Computed values

## Li<sub>2</sub>BaPH (Cmcm, #63)
DFT (PBEsol) results
ΔE<sub>f</sub>: -0.78 eV/atom

## Mg<sub>2</sub>Al<sub>2</sub>CdS<sub>6</sub> (C2/m, #12)
DFT (PBEsol) results
ΔE<sub>f</sub>: -1.11 eV/atom

## La<sub>2</sub>CCl<sub>2</sub> (P-3m1, #164)
MACE-MPA-0+D3(BJ) (machine-learned potential) results
ΔE<sub>f</sub>: -1.56 eV/atom

## Bi<sub>2</sub>SbTe<sub>3</sub> (P-3m1, #164)
BEEF-vdW results
remark: doubtful: it includes the strain energy of another functional's geometry
ΔE<sub>f</sub>: -0.18 eV/atom

## Co<sub>5</sub>Cu<sub>3</sub> (R-3m, #166)
DFT (r2SCAN) results
remark: doubtful: it includes the strain energy of another functional's geometry
ΔE<sub>f</sub>: 0.12 eV/atom

## NaNdO2 (R-3m)
DFT (PBEsol) results
ΔE<sub>f</sub>: -2.69 eV/atom

## CdI<sub>2</sub> (cadmium iodide), two-dimensional structure
r²SCAN+D3(BJ) results
ΔE<sub>f</sub>: -0.90 eV/atom

## HfMoSi<sub>3</sub>C<sub>5</sub> (P3m1, #156)
RPA@r²SCAN results
ΔE<sub>f</sub>: 0.00 eV/atom

## trigonal Pd2AuTe6 (No. 162)
DFT (r2SCAN) results
ΔE<sub>f</sub>: -0.24 eV/atom

## CSe2 (Pbcn)
DFT (LDA) results
ΔE<sub>f</sub>: 0.88 eV/atom

## Pd<sub>3</sub>Al<sub>5</sub> (Pmmm, #47)
DFT (PBEsol) results
ΔE<sub>f</sub>: -0.62 eV/atom

## Ca<sub>2</sub>Mg<sub>3</sub>Cu<sub>2</sub> (C2/m, #12)
AM05 results
remark: doubtful: it includes the strain energy of another functional's geometry
ΔE<sub>f</sub>: -0.05 eV/atom

## Pb4SSeTe2 (Imma), Imma order with 46% unlike pairs
DFT (PBEsol) results
ΔE<sub>f</sub>: -0.45 eV/atom

## NiAgPd2In2 (P3m1)
hybrid DFT (HSE06) results
ΔE<sub>f</sub>: -0.42 eV/atom

## B<sub>6</sub>PN<sub>3</sub>Sb<sub>2</sub> (P3m1, #156)
GAM results
ΔE<sub>f</sub>: 0.57 eV/atom

## YInPb<sub>2</sub>O<sub>7</sub> (Imma, #74)
optB88-vdW results
remark: doubtful: it includes the strain energy of another functional's geometry
ΔE<sub>f</sub>: -1.63 eV/atom

## Al<sub>3</sub>NiCu<sub>2</sub> (P4mm, #99)
PET-OMat-S (machine-learned potential) results
ΔE<sub>f</sub>: -0.31 eV/atom

## MgMn<sub>2</sub>C (R3m, #160)
rev-vdW-DF2 results
remark: doubtful: it includes the strain energy of another functional's geometry
ΔE<sub>f</sub>: 0.01 eV/atom

## ZrWTi<sub>2</sub>Si<sub>4</sub> (Pmmm, #47)
DFT (PBEsol) results
ΔE<sub>f</sub>: -0.43 eV/atom

## ordered Cd<sub>0.6</sub>Hg<sub>0.4</sub>Se (Imm2, #44)
DFT (PBEsol) results
ΔE<sub>f</sub>: -0.41 eV/atom

## ZnTiH<sub>6</sub> (R-3m, #166)
DFT (LDA) results
remark: doubtful: it includes the strain energy of another functional's geometry
ΔE<sub>f</sub>: 0.08 eV/atom

## Pb2SnSiP4 (I-4)
hybrid DFT (HSE06) results
ΔE<sub>f</sub>: 0.07 eV/atom

## InSiGe2C3N (Pm)
PET-MAD-S 1.6+D3(BJ) (machine-learned potential) results
ΔE<sub>f</sub>: 0.11 eV/atom

## Y2MnNi4As3 (P-4m2)
DFT (r2SCAN) results
ΔE<sub>f</sub>: -0.83 eV/atom